Simulation summary

## ZrPdSb (210) surface (space group Pnma), terminated by Sb over Zr
DFT (r2SCAN) results
surface energy σ: 1.02 J/m2

## Sr2Cu2O5 (space group Pbam), (110) surface, ending in O over Cu
DFT (r2SCAN) results
surface energy σ: 1.21 J/m2

## BaMg4Zn (001) surface (space group Pmma), terminated by Ba over 2 Mg
DFT (r2SCAN) results
surface energy σ: 0.54 J/m2

## Ca2PO3N (100) surface (space group Pnma), terminated by O over Ca
DFT (r2SCAN) results
surface energy σ: 1.27 J/m2

## ScSe5 (010) surface (space group Cmcm), terminated by 2 Se over ScSe
r2SCAN+rVV10 results
surface energy σ: 0.15 J/m2

## LaTaO4 (space group Cmc21), (110) surface, ending in O over La
DFT (r2SCAN) results
surface energy σ: 1.21 J/m2

## post-perovskite calcium metastannate (011) surface, terminated by O over O and O
DFT (r2SCAN) results
surface energy σ: 1.31 J/m2

## Cs2Ca3(SO4)4 (100) surface (space group P2_1/c), terminated by O over SO2
DFT (r2SCAN) results
surface energy σ: 0.38 J/m2

## AgCd2AlTe4 (101) surface (space group I-42m), terminated by a half-occupied layer of Ag over Te
r2SCAN+rVV10 results
surface energy σ: 0.44 J/m2

## Sn4As3 (10-14) surface (space group R-3m), terminated by Sn over As
r2SCAN+rVV10 results
surface energy σ: 0.58 J/m2

## Ca2Pd2Si (100) surface (space group Fdd2), terminated by a half-occupied layer of Si over Ca
DFT (r2SCAN) results
surface energy σ: 1.09 J/m2

## MnNbO4 (010) surface (space group C2/m), terminated by MnNbO4 over MnNbO4
r2SCAN+U results
surface energy σ: 0.87 J/m2

## LaV2Al20 (space group Fd-3m), (110) surface, ending in half a plane of VAl over 2 Al
DFT (r2SCAN) results
surface energy σ: 1.37 J/m2

## Pt2GaSn (100) surface (space group P2_1/m), terminated by 2 Pt over Sn
DFT (r2SCAN) results
surface energy σ: 1.25 J/m2

## GaTa4Se8 (space group F-43m), (100) surface, ending in 4 Se over 2 Ta
DFT (r2SCAN) results
surface energy σ: 0.35 J/m2

## ScTiN2 (space group R-3m), (10-14) surface, ending in ScTiN2 over ScTiN2
DFT (r2SCAN) results
surface energy σ: 1.41 J/m2

## Sc3GeS2 (011) surface (space group Immm), terminated by a half-occupied layer of Sc over S, Sc and Ge
DFT (r2SCAN) results
surface energy σ: 1.26 J/m2

## Zr2Cr3Mn (20-1) surface (space group C2/m), terminated by a half-occupied layer of Cr over Zr
DFT (r2SCAN) results
surface energy σ: 2.26 J/m2

## AgHg2BS4 (space group Pmn21), (110) surface, ending in Ag over S
DFT (r2SCAN) results
surface energy σ: 0.21 J/m2

## TiNi2Cu (001) surface (space group Pmmn), terminated by 2 Ni over Cu
DFT (r2SCAN) results
surface energy σ: 2.13 J/m2

## Ba8CuIn2 (201) surface (space group C2/m), terminated by Ba over Ba and Ba
DFT (r2SCAN) results
surface energy σ: 0.36 J/m2

## L12 zirconium trialuminide (111) surface, terminated by ZrAl3 over ZrAl3
DFT (r2SCAN) results
surface energy σ: 1.09 J/m2

## Rb2WO4 (dirubidium tungstate) (space group C2/m), (001) surface, terminated by 2 O over W
DFT (r2SCAN) results
surface energy σ: 0.31 J/m2

## CaAl2Se2S2 (space group Cccm), (113) surface, ending in CaAl2 over S
DFT (r2SCAN) results
surface energy σ: 0.50 J/m2

## ScRh2Al (space group Fm-3m), (111) surface, ending in half a plane of Sc over Rh
DFT (r2SCAN) results
surface energy σ: 2.31 J/m2

## YAg3P2S8 (space group C2/c), (100) surface, ending in S over Ag, S and S
DFT (r2SCAN) results
surface energy σ: 0.14 J/m2

## thortveitite-type Sc2Ge2O7 (space group C2/m), (111) surface, ending in O over O and Sc
DFT (r2SCAN) results
surface energy σ: 1.15 J/m2

## InCrF6 (01-12) surface (space group R-3), terminated by F over 2 F
r2SCAN+U results
surface energy σ: 0.79 J/m2

## Y2CoCrO6 (space group P21/c), (010) surface, ending in 2 O over Y
r2SCAN+U results
surface energy σ: 1.75 J/m2

## TiRh (101) surface (space group P4/mmm), terminated by TiRh over TiRh
DFT (r2SCAN) results
surface energy σ: 1.76 J/m2

## Sr6Mg23 (110) surface (space group Fm-3m), terminated by 2 Sr over a half-occupied layer of Mg and 2 Mg
DFT (r2SCAN) results
surface energy σ: 0.79 J/m2

## Cr2C (space group Pbcn), (023) surface, ending in Cr2C over Cr2C
DFT (r2SCAN) results
surface energy σ: 2.87 J/m2